Formula; Case; Functional; Remark; Oxygen-17 quadrupolar coupling C_Q [MHz]
a-InGaZnO4; "O atom (bonded to 3 Ga; 3.66 Å from the defect) at an O vacancy holding two H (charge +2; as one H on metal and a hydroxyl; the missing O was bonded to 2 In and 1 Ga; nearest metals Ga at 1.8 Å, In at 2.1 Å, In at 3.0 Å, Ga at 3.7 Å and Ga at 3.7 Å)"; LAK on r2SCAN geometries; "such values missed their lab check; a learned potential made the glass"; 4.56